monoclinic hafnium(IV) oxide (space group P2₁/c), H interstitial (Hᵢ), net spin 0 μB at charge +1 and 1 μB at charge 0, in a metastable form at charge 0 by HISS (remark: one charge is never the lowest (negative U); the host also self-traps holes; such values missed their lab check) => emission width at 0 K (hole capture at charge 0) 0.56 eV
4H-carborundum, Tc-for-Si substitution (TcSi), on the hexagonal site of Si, net spin 1 μB at charge 0 and 0 μB at charge -1 by DD-r2SCAN (remark: such values missed their lab check) => emission width at 0 K (electron capture at charge 0) 0.32 eV, emission width at 0 K (hole capture at charge -1) 0.33 eV
beta-Si3N4 (space group P63/m), Ge on Si's site next to a vacancy of N, on the N site with 3 Si neighbours at a mean 1.74 Å, net spin 0 μB at charge -1 and 1 μB at charge -2, in a metastable form at charge -1 by DD-r2SCAN (remark: such values missed their lab check) => emission width at 0 K (hole capture at charge -2) 0.59 eV